## trigonal AlBaF6Li (No. 149)
PBEsol results
lowest optical phonon at the zone centre (negative if imaginary): 70.24 cm⁻¹
mean electronic relative permittivity: 2.111
long-wavelength refractive index (mean over directions): 1.453
birefringence (extraordinary less ordinary index): 0.020

## tetragonal ScZn2Zr (No. 123)
PBEsol results
lowest optical phonon at the zone centre (negative if imaginary): 139.5 cm⁻¹

## orthorhombic CdRaSb2Sr (No. 36)
PET-MAD-S 1.6 (machine-learned potential) results
lowest optical phonon at the zone centre (negative if imaginary): 38.10 cm⁻¹

## tetragonal IrZn8 (No. 139)
PBEsol results
lowest optical phonon at the zone centre (negative if imaginary): 86.87 cm⁻¹

## orthorhombic AsOY (No. 44)
SevenNet-l3i5 (machine-learned potential) results
lowest optical phonon at the zone centre (negative if imaginary): 60.98 cm⁻¹

## orthorhombic CaP4Sr2 (No. 43)
MACE-MPA-0 (machine-learned potential) results
lowest optical phonon at the zone centre (negative if imaginary): 59.84 cm⁻¹

## Mg2Ni3In (P63/mmc)
MACE-MPA-0 (machine-learned potential) results
lowest optical phonon at the zone centre (negative if imaginary): 65.26 cm⁻¹

## rhombohedral ordered SrMg0.5Zn0.5 (No. 160)
SevenNet-0 (machine-learned potential) results
lowest optical phonon at the zone centre (negative if imaginary): 63.85 cm⁻¹

## CaPtH4 (Immm)
PBEsol results
lowest optical phonon at the zone centre (negative if imaginary): 98.18 cm⁻¹

## tetragonal HfNiY (No. 129)
MACE-MPA-0 (machine-learned potential) results
lowest optical phonon at the zone centre (negative if imaginary): 76.08 cm⁻¹

## tetragonal AgAuIn4 (No. 123)
PET-MAD-S 1.6 (machine-learned potential) results
lowest optical phonon at the zone centre (negative if imaginary): 37.16 cm⁻¹

## monoclinic C2N3Ti8 (No. 12)
PET-OMAD-S (machine-learned potential) results
lowest optical phonon at the zone centre (negative if imaginary): 234.3 cm⁻¹

## rhombohedral CuNiSn6 (No. 148)
r2SCAN results
lowest optical phonon at the zone centre (negative if imaginary): 39.15 cm⁻¹

## tetragonal LaMg2Pd2 (No. 139)
PET-OMat-S (machine-learned potential) results
lowest optical phonon at the zone centre (negative if imaginary): 72.54 cm⁻¹

## orthorhombic Ag2AsS4Tl (No. 23)
LDA results
lowest optical phonon at the zone centre (negative if imaginary): -25.10 cm⁻¹

## Fe2CoAl (F-43m)
r2SCAN results
remark: doubtful
lowest optical phonon at the zone centre (negative if imaginary): 220.2 cm⁻¹

## monoclinic CrSe6Ta2 (No. 12)
rVV10 results
lowest optical phonon at the zone centre (negative if imaginary): 49.54 cm⁻¹

## trigonal GaGeSbSe (No. 156)
rVV10 results
remark: doubtful: it relaxed to a cell whose proportions differ from the given one's by over 8%
lowest optical phonon at the zone centre (negative if imaginary): 48.33 cm⁻¹

## HfFe2Ge (Fm-3m)
MACE-MPA-0 (machine-learned potential) results
lowest optical phonon at the zone centre (negative if imaginary): 185.1 cm⁻¹

## trigonal Al2MoN2Zr3 (No. 156)
PBEsol results
lowest optical phonon at the zone centre (negative if imaginary): 77.49 cm⁻¹

## tetragonal CuNiPd (No. 107)
EAM (force field) results
lowest optical phonon at the zone centre (negative if imaginary): 128.0 cm⁻¹

## cubic CoRuScZr (No. 216)
PET-OMat-S (machine-learned potential) results
lowest optical phonon at the zone centre (negative if imaginary): 171.2 cm⁻¹

## rhombohedral AuBa2N (No. 160)
SevenNet-l3i5 (machine-learned potential) results
lowest optical phonon at the zone centre (negative if imaginary): 53.10 cm⁻¹

## rhombohedral CoFeNi3 (No. 160)
PET-OMat-S (machine-learned potential) results
lowest optical phonon at the zone centre (negative if imaginary): 87.69 cm⁻¹